First-principles data

Q: What does N12 give for GaInPdBa [R3m, #160]?
A: The D(E) averaged from about 0.2 eV below to about 0.2 eV above EF is 0.739 states/eV per atom and the average Fermi velocity is 4.199 10⁵ m/s.

Task: estimate the HSE06 result for ordered Ta₀.₅Nb₀.₅N [P6̄, #174].
Answer: calculated energy band gap 0.00 eV

Q: What does PBEsol give for LiMgCuSn [F-43m] (on the lattice of LiMgPtSn)?
A: The electron-phonon coupling constant λ is 0.246 and the electron mean free path at room temperature is 17.73 nm.

Task: estimate the HISS result for Al₃InN₂P₂ [P3m1, #156].
Answer: compression modulus 125 GPa

Task: estimate the HSE06 result for AgRu₃NbTi [Amm2, #38].
Answer: D(E) averaged from about 0.2 eV below to about 0.2 eV above EF 0.452 states/eV per atom

Q: What does PBEsol give for BaFeSeO6 [P312]?
A: The wavenumber of the lowest-lying optical phonon at the Brillouin zone centre (negative if imaginary) is 93.48 cm⁻¹.

Q: What does PET-OMAD-S+D3(BJ) (machine-learned potential) give for B₄P₂AsSb [Amm2, #38]?
A: The polycrystalline shear modulus in the Voigt-Reuss-Hill approximation is 104.8 GPa, the aggregate Young's modulus Y (VRH) is 252.6 GPa, the VRH Poisson's ratio is 0.205, the Vickers hardness (empirical model) is 15.82 GPa, the polycrystalline longitudinal elastic wave velocity vl is 7.705 km s⁻¹ and the transverse sound velocity vt of the polycrystalline aggregate is 4.693 km s⁻¹.

Q: What does r2SCAN give for Nb₆TiZr₂ [Fmmm, #69] (at 6 GPa) (remark: without LO-TO splitting)?
A: The highest optical phonon frequency at Γ is 197 cm⁻¹.

Q: What does HSE06 give for Hf2CoN [Cmcm] (-2.4% uniaxial strain along [010], other dimensions held)?
A: The calculated energy band gap is 0.00 eV.

Q: What does r2SCAN give for LaK₂RbCl₆ [R3, #146] (under uniaxial strain of +4.5% in the [0001] direction) (remark: doubtful: two programs disagree under PBEsol)?
A: The c lattice constant is 21.27 angstrom.

Q: What does DD-RSH-CAM give for ScGaN2 [C2/m] (on the lattice of ScInN2)?
A: The calculated energy band gap is 1.99 eV.

Q: What does HSE06 give for GaLiNiCa [R3m, #160] (remark: doubtful)?
A: The average Fermi velocity is 5.171 10⁵ m/s.

Task: estimate the mTASK result for ordered Ga₀.₅Al₀.₅Sb [I4̄2d, #122].
Answer: calculated energy band gap 1.68 eV

Q: What does PBEsol give for TaAuF₆ [P4₂/mcm, #132] (remark: doubtful: the cell is unstable against strain in DFT)?
A: The elastic constant C11 is 49.60 GPa, the elastic constant C12 is 39.45 GPa, the elastic constant C13 is 31.93 GPa, the elastic constant C33 is 48.71 GPa and the elastic constant C44 is -7.82 GPa.

Q: What does AM05 give for Ge₆MoWCo₄ [I4/mmm, #139]?
A: The D(E) averaged from about 0.4 eV below to about 0.4 eV above EF is 0.849 states/eV per atom.

Q: What does PBEsol give for β-TiAl₂O₅ (remark: without LO-TO splitting)?
A: The highest optical phonon frequency at Γ is 871 cm⁻¹.

Task: estimate the r2SCAN result for ZnCoAuHf [F4̄3m, #216] (remark: not the ground state).
Answer: mass density 13.08 g cm⁻³, mean nearest-neighbor separation 2.741 angstrom, a-axis lattice constant 6.331 angstrom and mean Co-site bond distance (CN = 8) 2.741 angstrom

Task: estimate the r2SCAN result for Zn7S5Te2 [R3m] (remark: without LO-TO splitting).
Answer: highest optical phonon frequency at Γ 335 cm⁻¹

Q: What does AM05 give for LaInCu2O4 [P-3m1]?
A: The formation enthalpy is -1.57 eV atom⁻¹.

Task: estimate the PET-MAD-S 1.6 (machine-learned potential) result for ordered Cd₀.₄Zn₀.₆O [Cm, #8] (under uniaxial strain of -2.4% in the [100] direction).
Answer: wavenumber of the lowest-lying optical phonon at the Brillouin zone centre (negative if imaginary) 53.52 cm⁻¹

Q: What does PBEsol give for Pb₂SnCGe₂ [I4̄m2, #119]?
A: The wavenumber of the lowest-lying optical phonon at the Brillouin zone centre (negative if imaginary) is 33.87 cm⁻¹.

Task: estimate the PBEsol result for MgCaSeS [Amm2, #38].
Answer: relative permittivity εr (electronic contribution, averaged over directions) 5.351 and static refractive index n(0) averaged over directions 2.313

Task: estimate the PBEsol result for Mg2HgZn3S6 [P3m1] (remark: doubtful).
Answer: relative permittivity εr (electronic contribution, averaged over directions) 5.918, average lattice thermal conductivity at room temperature 3.832 W m-1 K-1, κph(300 K) perpendicular to the c axis 5.288 W m-1 K-1, c-axis phonon thermal conductivity κph at room temperature 0.920 W m-1 K-1, average lattice thermal conductivity of the isotopically pure crystal at room temperature 3.978 W m-1 K-1 and static refractive index n(0) averaged over directions 2.433

Task: estimate the HSE06 result for CaYCuAl [F-43m].
Answer: elastic constant C44 44.72 GPa, VRH Poisson's ratio 0.271, polycrystalline longitudinal elastic wave velocity vl 4.819 km s⁻¹, transverse sound velocity vt of the polycrystalline aggregate 2.703 km s⁻¹ and ΘD (elastic) 312.2 K

Q: What does Stillinger-Weber (force field) give for ZnHg₂CdS₄ [Cm, #8] (under uniaxial strain of -0.5% in the [100] direction)?
A: The strain energy is 0.143 meV per atom and the uniaxial tensile stress (negative in compression) is -0.391 GPa.

Task: estimate the PBEsol+SOC result for CoRhMnSi [F4̄3m, #216].
Answer: magnetic moment 1.25 μ_B/atom

Q: What does r2SCAN give for CaCdOS [P63mc]?
A: The calculated energy band gap is 2.22 eV.

Q: What does r2SCAN give for CdMnFr₂BrCl₅ [Cm, #8] (remark: doubtful)?
A: The harmonic average of the effective mass of holes over crystal directions is 3.053 m0.

Q: What does PBEsol give for RuDyAsO [P4/nmm, #129]?
A: The magnetic moment is 1.22 μ_B/atom.

Task: estimate the HSEsol result for AlZr4InC2 [P-6m2].
Answer: volume 17.4 Å3/atom

Task: estimate the rev-vdW-DF2 result for LaGa2Sb [P4/mmm].
Answer: D(E) averaged from about 0.2 eV below to about 0.2 eV above EF 0.432 states/eV per atom

Task: estimate the WC result for SrThRbCsS₄ [P2/m, #10].
Answer: calculated energy band gap 2.26 eV